Crystal, Symmetry, System, Theory, Total spin moment per cell [μ_B], Largest atomic spin magnetic moment [μ_B]
barium dicarbide (BaC2), C2/c, "Cs_Ba, Cs doping level: 25%", rMGGAC, 0.999, 0.121